According to r2SCAN, the (20-1) surface of monoclinic Cu4ScAl3(SO4)8 (C2/m) has an ionization potential (IP) of 5.47 eV.
According to r2SCAN, monoclinic Li32Ta31MoO64 (Cm) has a volume per atom of 9.5 A^3/atom.
At the r2SCAN+rVV10 level, B1 YN shows a formation energy per atom of -2.04 eV per atom. In the lab, it shows a formation enthalpy of -71.5 kcal/mol (fcc, 298 K).
According to r2SCAN+rVV10, the (010) surface of triclinic CuZn3InS5 (P1) has a γ_surf of 0.61 J m⁻².